Computed values

Mn5Si3-type Zr5Si3 in P63/mcm, Ta substituting for Zr (8-fold site), 1 in 20 / r2SCAN+SOC (remark: doubtful: it includes the strain energy of another functional's geometry) / substitution energy: 0.34 eV
ordered Si$_{0.5}$Ge$_{0.125}$Sn$_{0.375}$ in Cmm2 / DFT (r2SCAN) / DOS near E$_F$ (about ±0.4 eV): 0.046 states/eV per atom
Fe1 H6 Mg1 Rb2 in P$\bar{3}$m1, neutral hydrogen vacancy defect, 60-site supercell / r2SCAN+rVV10 / net magnetic moment of the simulation cell (spin only): 1 Bohr magnetons / maximum atom-resolved spin moment: 1.219 Bohr magnetons
Cr1 Fe2 Ru1 Ta2 in C2/m / DFT (PBEsol) / cell volume per atom: 13.4 Å³/atom